{"compound": "Pd4Cu5", "space_group": "Immm", "method": "PBEsol", "lowest q = 0 optical phonon frequency ν_opt (minus sign if imaginary) [cm^-1]": 23.69}
{"compound": "TaPtSi", "space_group": "Cmcm", "method": "vdW-DF-cx", "E_f [eV per atom]": -0.5}
{"compound": "Zr2HfN", "space_group": "Cmc2_1", "method": "PBEsol", "D(E) averaged from about 0.2 eV below to about 0.2 eV above EF [states/eV per atom]": 0.664}
{"compound": "Pb8Si7C", "space_group": "R3m", "method": "r2SCAN", "mass per unit volume [g cm⁻³]": 6.818, "⟨dNN⟩ [Å]": 2.545, "unit cell dimension a [Å]": 4.273, "unit-cell parameter c [Å]": 86.24, "average Pb-site bond length (first coordination sphere) [Å]": 2.716}
{"compound": "Sc2Ag5", "space_group": "I4/mmm", "method": "PBEsol", "mass per unit volume [g cm⁻³]": 8.121, "⟨dNN⟩ [Å]": 2.849, "unit cell dimension a [Å]": 3.478, "unit-cell parameter c [Å]": 21.27, "average nearest-neighbor distance at the 12-coordinate Sc site [Å]": 3.114}
{"compound": "C12H9NOS2", "space_group": "P2_1/c", "method": "HSE06+D3(BJ)", "remark": "doubtful: the cell isn't fully relaxed", "calculated direct band gap [eV]": 3.614, "harmonic average of the effective mass of holes over crystal directions [mₑ]": 1.877}
{"compound": "ordered In0.5Al0.5As", "space_group": "P3m1", "system": "under biaxial strain of -3% in the (11-20) plane, other dimensions fixed", "method": "LAK", "energy difference ΔE with respect to the unstrained lattice [meV/atom]": 25.03, "direction-averaged in-plane stress σip (positive for tension) [GPa]": -5.247}
{"compound": "SnTi7", "space_group": "I4/mmm", "system": "at the lattice parameters of V7Sn", "method": "PBEsol", "D(E) averaged from about 0.2 eV below to about 0.2 eV above EF [states/eV per atom]": 1.128, "C11 [GPa]": 275.3, "C12 [GPa]": 132.5, "C13 [GPa]": 235.8, "C33 [GPa]": 239.8, "C44 [GPa]": 70.02}